Computed values

According to ωB97M-V//ωB97X-D3(BJ), gaseous NS⁻ (anion of: nitrogen monosulfide) has a spin multiplicity of the ground state of 3. According to ωB97M-V//ωB97X-D3(BJ), gaseous CoH(NH2)(CO)3 (remark: a species has a lower, rearranged form) has a ground-state spin multiplicity of 2. According to ωB97M-V//ωB97X-D3(BJ), gaseous Ga(C5Me5)Me⁻ (rearranged, anion of: methyl(pentamethylcyclopentadienyl)gallium) has a spin multiplicity of the ground state of 1. According to ωB97M-V//ωB97X-D3(BJ), gaseous RhCp(thf) (name: (cyclopentadienyl)(tetrahydrofuran)rhodium) has a spin multiplicity of the ground state of 3. At the ωB97M-V//ωB97X-D3(BJ) level, gaseous MoMe⁺ (cation of: methylmolybdenum) shows a spin multiplicity of the ground state of 5. According to ωB97M-V//ωB97X-D3(BJ), gaseous Ru(C2Me2)(CO)3⁺ (cation of: (2-butyne)tricarbonylruthenium) has a spin multiplicity of the ground state of 2. According to ωB97M-V//PBE0-D3(BJ), gaseous Mo(OtBu)5 has a ground-state spin multiplicity of 2. According to ωB97M-V//ωB97X-D3(BJ), gaseous Ga(OMe)2⁺ (cation of: dimethoxogallium) has a spin multiplicity of the ground state of 1. According to ωB97M-V//ωB97X-D3(BJ), gaseous SbFCl⁻ (anion of: chlorofluoroantimony) (remark: a ground state's spin is unsure) has a spin multiplicity of the ground state of 1. At the ωB97M-V//ωB97X-D3(BJ) level, gaseous BF2(NH3)⁻ (in loosely held pieces, anion of: amminedifluoroboron) shows a spin multiplicity of the ground state of 1. According to ωB97M-V//ωB97X-D3(BJ), gaseous MnBr(CO)4⁻ (anion of: bromotetracarbonylmanganese) has a spin multiplicity of the ground state of 2. According to ωB97M-V//ωB97X-D3(BJ), gaseous Co(NH2NH)(CO)3 has a ground-state spin multiplicity of 1.